Q: What does DFT (PBEsol) give for tetragonal ordered Ta₀.₅Nb₀.₅N (P4/mmm)?
A: The Fermi velocity averaged over the Fermi surface is 8.398 10⁵ m/s.

Task: estimate the DFT (PBEsol) result for trigonal ordered AlAs₀.₅Sb₀.₅ (P3m1).
Answer: ΔH_f -0.23 eV atom⁻¹

Q: What does SevenNet-l3i5 (machine-learned potential) give for a sheet of WMoTe4 (-0.8% biaxial strain in its plane)?
A: The total energy per atom referenced to zero strain is 1.485 meV per atom and the mean in-plane 2D stress (positive = tensile) is -0.817 N/m.

Q: What does SevenNet-0 (machine-learned potential) give for CoCuIn2 (P4/mmm) (remark: not the ground state; doubtful: it relaxed to a cell whose proportions differ from the given one's by over 8%)?
A: The lowest optical phonon frequency at Γ (imaginary shown as negative) is 84.08 1/cm.

Q: What does DFT (PBE) give for NiAs-type PtSb (P6₃/mmc) (+1% (112̄0) biaxial strain)?
A: The density of electronic states g(E) within roughly 0.2 eV on either side of the Fermi level is 0.493 states/eV per atom, the total energy per atom referenced to zero strain is 2.267 meV per atom and the mean in-plane stress σ_∥ (positive = tensile) is 1.496 GPa.

Q: What does DFT (PBEsol) give for hexagonal Ge₃Hf₃N₈ (P6̄)?
A: The directionally averaged hole effective mass (harmonic mean) is 1.294 mₑ.

Task: estimate the DFT (PBE) result for hexagonal VPtSi (P6̄2m) (remark: not the ground state).
Answer: volume 14.4 Å^3/atom

Q: What does SevenNet-0 (machine-learned potential) give for Mo2CoNiP2 (P-62m)?
A: The volume is 12.2 Å^3/atom.